Calculated properties

DFT-r2SCAN run on Mo (molybdenum) (Im-3m), shear plane (110), shear direction [1-10], remaining stresses zero finished: volume change (at 17.5% shear strain) = 1.1 %, volume change (at 18.4% shear strain) = 1.2 %, volume change (at 19.2% shear strain) = 1.4 %, volume change (at 21% shear strain) = 1.6 %
rev-vdW-DF2 run on Si-terminated Mo3Si(110) slab with adsorbed cyclo[CH2CHCHCHCHCH] finished: shortest bond from adsorbate C to surface Mo = 2.19 Å, shortest bond from adsorbate C to surface Si = 1.93 Å, longest C-C bond length within the adsorbate = 1.53 Å
RPBE//rev-vdW-DF2 run on Co(CH2CHCH2)(CO)3* on Co/Si-terminated CoSi2(110) (remark: the same calculation in rev-vdW-DF2 missed its lab check) finished: adsorption energy (negative if bound) = 0.31 eV, formation energy (against Co(s), CH4(g), H2O(g) and H2(g)) = 9.93 eV
PBEsol on r2SCAN geometries run on Ge atom dissolved interstitially in amorphous Al2O3, in charge state +2, E_F = (E_VBM + E_CBM)/2, averaged over the most favourable site per cell (remark: not checked against measurements; a learned potential made the glass; this method may prefer other sites) finished: solution energy (against bulk Ge) = 0.93 eV, solution energy (against a free Ge atom) = -3.22 eV
DFT-r2SCAN run on 4H-silicon carbide, defect pair of a germanium dopant on a silicon site and a carbon antisite on the silicon site, 4H polytype, charge 0, Cs symmetry, atom: the defect's C, with 4 C as neighbours finished: on-site force constant (stiffest axis, with all other atoms held) = 22.1 eV/Å², on-site force constant (middle axis, with all other atoms held) = 21.2 eV/Å², on-site force constant (softest axis, with all other atoms held) = 20.8 eV/Å²
rev-vdW-DF2 run on adlayer of C2H4 on the Si termination of MnP-type RhSi(011) in the b < a < c setting, simulation cell of 1.58 nm² in the surface plane (remark: the surface itself rearranges; at best metastable in rev-vdW-DF2; a forced packing, past saturation) finished: work function (6.9 per nm²) = 3.96 eV, mean Bader charge per adsorbate (6.9 per nm²) = -0.64 e
r2SCAN+rVV10//rev-vdW-DF2 run on solid W(C4H7)(C5H5)(CO)2 (C4H7 has SMILES C=C([CH2-])C), molecular crystal, space group P21/c, 4 formula units per primitive cell, hypothetical packing copied from the Cr analogue (remark: the same calculation in rev-vdW-DF2 missed its lab check on differences between like compounds) finished: static sublimation energy (no vibrations) = 111.6 kJ/mol, sublimation enthalpy at 298 K (estimated as the static energy minus 2RT) = 106.6 kJ/mol
r2SCAN ΔSCF on r2SCAN+rVV10 geometries run on (111) facet of MgO, hydroxylated to 13.1 bridging OH per nm², O atom (bonded to O and 3 Mg of the surface) of reacted atomic O (turned into HO2 (with OH from the slab, on Mg)), adsorption density 1.09 nm⁻² (remark: other products may be lower; less sure, as electrons probably drifted into a level that the hole pulls down) finished: core-level O 1s binding energy (from the vacuum level of the adsorbate-free surface, calibrated to one measured line) = 534.90 eV, core-level O 1s binding-energy shift (relative to the substrate's own line) = 2.67 eV, final-state (screening) part of the O 1s shift (relative to the substrate's own line) = 0.48 eV
HSE06-D3(BJ)//r2SCAN+rVV10 run on bare Si0.75Ge0.25(001)-2×1 surface, epitaxially strained to silicon (−1.0%), reaction Si2H6(g) → Si2H5* + H* (dissociative adsorption; Si2H5 goes to the Ge atom and H to the Si atom) at the two atoms of one dimer (bare Si and bare Ge), 2.36 nm² slab cell (remark: r2SCAN+rVV10 missed its lab check on barriers; one random arrangement of the alloy) finished: activation barrier (from the adsorbed state) = 0.35 eV, transition-state energy (relative to the separated reactants) = -0.48 eV, reverse barrier = 1.84 eV, overall barrier (largest rise from any state to a later one) = 0.35 eV
optB88-vdW//r2SCAN+rVV10 run on amorphous Si3N4 with surface densities of 4.3 NH2 and 4.3 NH per nm², tricarbonyl(cycloheptatriene)molybdenum adsorbed on a full inhibitor layer of acetylacetone (enol) (bound by Hacac + NH2* → C5H7O2* + NH3; 3.4 per nm²), less one molecule per cell,, lateral cell area: 1.16 nm² (remark: not checked against measurements; one patch of a glass that a learned potential made; the slab has a lower form) finished: molecular adsorption energy (negative if bound) = -1.06 eV
r2SCAN ΔSCF on r2SCAN+rVV10 geometries run on gaseous benzotriazole, C atom (bonded to H and 2 C; C-C 1.38 to 1.39 Å), molecule in isolation finished: core-level C 1s binding energy (from the vacuum level, calibrated to one measured line) = 290.77 eV, core-level C 1s binding-energy shift (relative to C bonded to 4 H in gaseous CH4) = -0.07 eV, initial-state part of the C 1s shift (relative to C bonded to 4 H in gaseous CH4) = 1.39 eV, final-state (screening) part of the C 1s shift (relative to C bonded to 4 H in gaseous CH4) = -1.46 eV
HSE06 on r2SCAN geometries run on amorphous Ga-Zn oxide (Ga:Zn = 1:2), O atom (bonded to 2 Ga and 2 Zn at 1.86 to 2.15 Å), defect-free, quenched sample 1 (remark: such values missed their lab check; a learned potential made the glass; the sign means little, as η is near 1) finished: quadrupole coupling C_Q of ¹⁷O = -2.17 MHz